nitrogen dangling bond with three Ga neighbours plus an added F atom, near the interface of an Al2O3 on GaN(0001) stack, Al2O3/GaN interface 2, nitrogen-polar (000-1) orientation of the GaN, 1.3 Å into the GaN | HISS (remark: one site in one model; the site was built around H, so may be tight; a lower structure may be missing; the passivant doesn't stay bonded at the defect; the defect moves or rebonds away from this site; not checked against measurements) | E_pass (vs. F2 molecules, EF at GaN midgap, exothermic if negative) -2.02 eV | reaction energy for defect + HF → passivated defect + 1/2 H2 (negative if exothermic), Fermi level at midgap of GaN 1.02 eV
bare Cu(100), N atom (bonded to 2 H, and to 2 Cu of the surface) of intact adsorbed NH2, coverage 0.99 per nm² | r2SCAN ΔSCF on r2SCAN+rVV10 geometries (remark: not checked against measurements) | shift in N 1s core ionisation energy (binding energy plus adsorbate-free surface work function) relative to nitrogen attached to 3 H in NH3 gas -3.38 eV | N 1s binding-energy shift excluding final-state relaxation, with the pre-adsorption surface work function added (reference: N bonded to 3 H in gas-phase NH3) 0.99 eV | final-state (FS) term of the N 1s CLS (ref. N bound to 3 H in NH3 gas, adsorbate-free surface WF added) -4.37 eV
Al(CH3CH(CH2)CH3)3 adsorbed on Al-terminated RuAl(100) precovered with 1.9 CH3CH(CH2)CH3 per nm², 1.61 nm² of surface per periodic cell | rev-vdW-DF2 | shortest aluminum-aluminum bond from adsorbate to surface 2.61 Å | shortest interfacial Al–Ru bond, adsorbate Al to surface Ru 2.71 Å | shortest interfacial C–Al bond, adsorbate C to surface Al 2.19 Å | longest aluminum-carbon bond length in the adsorbate 2.29 Å | longest intra-adsorbate C-C bond length 1.55 Å
ScF3(100) (5-fold-coordinated site), ligand transfer F* + TiCl4 → Cl* + TiFCl3, which hands Cl to a top Sc atom (originally bonded to 5 F; already with 2 Cl in place of as many F), simulation cell with a 1.62 nm² cross-section parallel to the surface | r2SCAN+rVV10 (remark: other bonds change too; the saddle covers only part of the step) | Cl-Sc separation at the saddle point (bond formed in the reaction) 2.57 Å | Ti-F separation at the saddle point (bond formed in the reaction) 1.89 Å | titanium-chlorine distance in the transition-state geometry, for the bond that breaks 2.62 Å | fluorine-scandium distance in the transition-state geometry, for the bond that breaks 2.10 Å | lower limit of the imaginary vibrational frequency at the transition state 43 1/cm
gaseous Mo(NtBu)H, name: (tert-butylimido)hydridomolybdenum | binary-encounter-Bethe (BEB) theory on G0W0 levels//ωB97X-D3(BJ) (remark: not checked against measurements) | maximum total electron ionization cross section σ_max 20.6 Å² | incident electron energy at maximum ionization cross section 70 eV
aminated m-HfO2(001) with 3.8 bridging NH2/nm² and 3.8 bridging OH/nm², surface N atom (bonded to 2 H and Hf, and to O of the adsorbate; donating an H bond to O; 0.8 Å above the adsorbate-free surface's top heavy atom) beside intact adsorbed O3, adsorbed at a surface density of 0.95 × 10¹⁴ per cm² | r2SCAN+rVV10 (remark: the surface is metastable, as it has a lower form; at best metastable, as a reacted form is lower; a bond of the surface opens) | N–H bond length 1.02 Å | N–Hf bond length 2.44 Å | N(surface)-O(adsorbate) bond distance 1.44 Å | donated H-bond length (H···O) 2.12 Å
gas-phase reaction RuO3 → RuO + O2 | transition-state theory on CCSD(T)//PBE0-D3(BJ) with Lindemann falloff (remark: the same calculation in ωB97M-V missed its lab check on main-group rates; the saddle lies below the separated products; a large T1 diagnostic; spin-orbit coupling is treated only roughly; the program warned about an electronic state; the products need a change of spin) | log10 of the upper-bound rate coefficient in s⁻¹ (300 °C, 100 Pa N2 buffer gas) -30.8
Ga_Si near the a-SiO2/a-InGaZnO4 interface, z = 1.8 Å into a-SiO2 (z = 0 at interface 2), bonding neighbors: 4 O | TASK (remark: one site in one model; one charge is only metastable; not converged with the cell's size; the same calculation in HSE06 missed its lab check) | trap energy ET − EV for the 0/-1 transition, with respect to the a-InGaZnO4 valence band -0.30 eV
N_O near the a-Al2O3/a-InGa3Zn2O8 interface, 2.5 Å deep in the a-InGa3Zn2O8 layer measured from interface 1, bonded to 2 Ga and 2 Zn | TASK (remark: one site in one model; shallow levels aren't counted; includes a wider rearrangement of the stack; a more oxidized form may be more stable) | q(EF = E_VBM), a-InGa3Zn2O8 5 e | equilibrium charge state at EF = EC in a-InGa3Zn2O8 -1 e
one Pt adatom on free-standing 1L 1H-MoS2 with one substitutional Re (Re_Mo), at the preferred binding site | r2SCAN+rVV10 (remark: a lower state that displaces an atom of the sheet isn't counted) | atom-to-midplane distance of the sheet 2.79 Å | net atomic charge of Pt from Bader analysis 0.02 e | atomic moment of platinum by Hirshfeld analysis 0.33 μB | M_tot 1 μB | shortest Pt-S distance 2.27 Å | shortest Pt-Re distance 2.81 Å
single Nb adatom on a free monolayer of MoS2, with one top S in 16 missing, before reaction with the surface | DFT (PBEsol) (remark: the same calculation in r2SCAN+rVV10 missed its lab check; the program warned about an electronic state) | adsorption energy relative to the isolated gas-phase atom (positive = exothermic) 6.18 eV
a 2-atom Co cluster on bare IrO2(110), lowest form found, unreacted with the surface | r2SCAN+rVV10 (remark: this method missed its lab check; the thin slab distorts; the reference is hcp Co, though this method puts fcc lower) | E_f/atom, referenced to the bulk metal 0.56 eV
gaseous SbH2(OiPr), name: dihydrido(isopropoxo)antimony | binary-encounter-Bethe (BEB) theory on Hartree-Fock orbitals with an ωB97M-V threshold (remark: not checked against measurements) | rate coefficient for ionization by electron impact (Maxwell–Boltzmann distribution, k_BT_e = 2 eV) 3.8e-16 m³/s | rate coefficient for ionization by electron impact (Maxwell–Boltzmann distribution, k_BT_e = 5 eV) 2e-14 m³/s
isolated slab with 6 metal-atom layers built from bulk ferroelectric Pca21 HfO2 in the (111) orientation, polar axis c, with 1 × (OH⁻ added on the positive face and H⁺ added on the negative face), doped with 1 Al for Hf and 1 interstitial H per 45 Å² cell, dopants in the middle layers | r2SCAN on r2SCAN+rVV10 geometries (remark: not checked against measurements) | solution energy (corundum and H2O consumed, monoclinic HfO2 formed) 1.035 eV per Al
adsorbed CH3C(CH3)NCHCH2 on Al-terminated Ni2Al3(10-11) | RPBE//rev-vdW-DF2 (remark: the same calculation in rev-vdW-DF2 missed its lab check) | adsorption energy ΔE_ads (exothermic negative) -1.65 eV | formation energy referenced to gas-phase CH4, NH3 and H2 4.85 eV
SiH3Cl* scission to SiH3* + Cl* on Si-terminated Mo3Si (110) precovered by 8.9 Cl nm⁻², 1.35 nm² of surface per periodic cell | rev-vdW-DF2 (remark: this method missed its lab check on clean surfaces' barriers; the saddle has no imaginary mode on a rigid slab; the layer rearranges into a higher form than its reference, and a lower one may exist; DFT didn't follow the whole path; it binds differently on the clean surface) | change in transition-state energy from the clean surface, with both energies relative to the gas 3.78 eV
amorphous indium gallium zinc oxide with an atomic ratio of In:Ga:Zn = 3:1:1, In atom (bonded to 5 O; 3.98 Å from the defect) at an O vacancy with one H 2.7 Å away (charge -1; as H on metal; the missing O was bonded to 2 In and 1 Ga; the metals nearest to the vacant site are In at 1.5 Å, Ga at 1.7 Å, In at 2.9 Å, Zn at 3.2 Å and In at 3.3 Å) | HSE06 on r2SCAN geometries (remark: such values missed their lab check, which had only other elements; a learned potential made the glass; metals trap two of the electrons, and in HSE06 such forms are almost never as stable as charge +1; includes a lasting rearrangement of the glass) | indium-115 quadrupolar coupling C_Q -253 MHz
reaction Rh(EtCp)(cod)* → Rh(EtCp)* + cod* on Rh(211) precovered with 11.2 H per nm², 1.78 nm² cell, cod: 1,5-cyclooctadiene | harmonic transition-state theory on rev-vdW-DF2 (remark: this method missed its lab check on clean surfaces' barriers; the barrier may be too high, as the path starts above the reactants' lowest state; a lower path, on which other bonds change too, may exist; DFT didn't follow the whole path; may be too fast, as any rise to the separated fragments isn't counted) | log10 of the probability of reaction per impinging gas molecule at 300 °C, provided the layer does not block it 0.0
amorphous In-Ga-Zn oxide (In:Ga:Zn = 1:3:6), O atom (neighbours Ga at 1.90 Å (which has 4 O), Zn at 2.02 Å (4 O), In at 2.10 Å (5 O), Zn at 2.41 Å (5 O); 2.47 Å from the defect) at an O vacancy (charge 0; the missing O was bonded to 1 In, 1 Ga and 2 Zn; nearest metals Zn at 1.6 Å, Zn at 1.7 Å, In at 2.2 Å, Ga at 2.4 Å and Zn at 2.8 Å), 1 eV broadening, energy scale calibrated to ZnO's measured peak | r2SCAN with a full core hole (remark: not checked against measurements; a learned potential made the glass) | σ_peak (O K-edge absorption, 1st of 2 peaks) 0.89 Mb | O K-edge absorption cross section at the 2nd of 2 peaks 0.73 Mb
reaction Ru(CH2CHCH2)2(cod)* → Ru(CH2CHCH2)(CH2CCH2)(cod)* + H* on Ru(0001) precovered with 10.1 H per nm², 1.59 nm² cell, cod: 1,5-cyclooctadiene | optB88-vdW//rev-vdW-DF2 (remark: the same calculation in rev-vdW-DF2 missed its lab check on clean surfaces' barriers; the search may have missed a lower arrangement of the layer) | reaction barrier measured from the adsorbed reactant 0.99 eV
clean W(110), surface W atom (bonded to H and 10 W, and to 2 C and Ru of the adsorbate; 0.3 Å above the adsorbate-free surface's top heavy atom) beside intact adsorbed RuCpEt(CO)2, adsorbed at a surface density of 0.88 × 10¹⁴ per cm² | PBEsol ΔSCF on r2SCAN+rVV10 geometries (remark: its lab check passed, but had no case like this) | W 4f7/2 binding energy (referenced to the Fermi level, calibrated to one measured line) 31.67 eV | XPS chemical shift of W 4f7/2 from the substrate component 0.28 eV
rutile germanium oxide (No. 136), (V_Ge + Si_Ge) complex, charge -2, spin 1, about C1 symmetry, nucleus: O with 1 Si at 1.80 Å and 1 Ge at 1.93 Å, 4.16 Å from the atom with the most spin | r2SCAN on HSE06 geometries | site spin magnetisation (Voronoi-cell integration) 0.786 electrons
Co atom inserted into amorphous GeSe, charge state +1, averaged over cells | HSE06 on r2SCAN geometries (remark: not checked against measurements; a learned potential made the glass; charge or spin leaves the guest in some cells; an electronic state is unsure) | migration barrier over 10 Å from the lowest-energy site 1.05 eV
magnesia, (H_i + Ga_Mg) complex, charge +1, spin 1/2, about C4v symmetry, nucleus: Mg with 6 O at 2.08 to 2.12 Å, 4.46 Å from the atom with the most spin, mean of 4 alike | PBEsol on HSE06 geometries (remark: this charge is never the stable one) | ²⁵Mg quadrupolar coupling constant CQ -1.09 MHz | site spin magnetisation (Voronoi-cell integration) 0.008 electrons
one F atom replacing one O atom in amorphous Ga-Zn oxide (Ga:Zn atomic ratio 1:2) | HSE06 (relaxed in HSE06) (remark: a learned potential made the glass; not checked against measurements; a lower hop is often missed; one hop doesn't show how mobile it is; the sites that gave a value needn't be typical) | spread (standard deviation) across sites of the lowest one-hop diffusion barrier of F, charge +1 0.43 eV
gallium(III) nitride, (V_Ga + Be_Ga) complex, charge -2, spin 1, about C1 symmetry, nucleus: Ga with 4 N at 1.92 to 1.97 Å, 1.92 Å from the atom with the most spin | PBEsol on HSE06 geometries | site spin magnetisation (Voronoi-cell integration) -0.001 electrons
the aqueous reaction H2O + Sn(OH)3(OSiF3) → SiF3(OH) + Sn(OH)4, undissociated molecules at 1 mol/L in pure water, no explicit solvent | LC-ωPBE-D3(BJ)/SMD//B3LYP-D4 (remark: checked against only a few measurements) | free energy of reaction ΔGr (T = 25 °C) 3.6 kJ/mol
TiF4 on the Al-terminated (110) surface of γ-TiAl bearing 17.5 F atoms per nm², 1.37 nm² of surface per periodic cell | RPBE//rev-vdW-DF2 (remark: the same calculation in rev-vdW-DF2 missed its lab check on clean surfaces; the surface itself rearranges; the layer rearranges into a lower form than its reference; an adsorbed state may be short-lived; the layer has a lower arrangement that the search missed; the search may have missed a lower arrangement of the layer; may include a further rebuilding of the surface) | adsorption energy ΔE_ads (exothermic negative) 0.16 eV
aluminum nitride, (V_Al + S_N) complex, spin magnetic moments of 1 and 0 μB in charge states -1 and -2, respectively | hybrid DFT (HSE06) (remark: such values missed their lab check) | luminescence band width at 0 K for capture of an electron by the defect with charge -1 0.57 eV
F-covered GaAs(110) at a coverage of 13.3 F atoms/nm², starting from the clean surface, removal of one surface atom as AsF3(g), simulation cell with a 1.35 nm² cross-section parallel to the surface | rev-vdW-DF2//r2SCAN+rVV10 (remark: not checked against measurements; a rebuilt layer, which a real surface needn't reach; an upper bound) | E_rem, lowest value among the sites found, any ligands sourced from the surface 2.78 eV
gaseous Ga(SMe)3, name: tris(methanethiolato)gallium | G0W0@ωB97X-D3(BJ)//ωB97X-D3(BJ) (remark: not checked against measurements) | binding energy of occupied level 2, counted from the highest, with levels of like energy grouped 9.9 eV | binding energy of occupied level 3, counted from the highest, with levels of like energy grouped 10.1 eV | binding energy of occupied level 4, counted from the highest, with levels of like energy grouped 11.9 eV | binding energy of occupied level 5, counted from the highest, with levels of like energy grouped 12.8 eV | binding energy of occupied level 6, counted from the highest, with levels of like energy grouped 13.6 eV | binding energy of occupied level 7, counted from the highest, with levels of like energy grouped 15.0 eV
amorphous indium gallium zinc oxide with an atomic ratio of In:Ga:Zn = 5:1:6, Zn atom (bonded to 4 O; 2.70 Å from the defect) at two interstitial H from a split H2 (charge 0; as one H on metal and a hydroxyl; the metals nearest to either H are Zn at 1.7 Å, Zn at 1.8 Å, In at 2.7 Å, Zn at 2.7 Å and Zn at 2.7 Å) | DFT (r2SCAN) (remark: such values missed their lab check; a learned potential made the glass) | ⁶⁷Zn quadrupole coupling constant (C_Q) 19.6 MHz | asymmetry ηQ of the quadrupole coupling tensor 0.28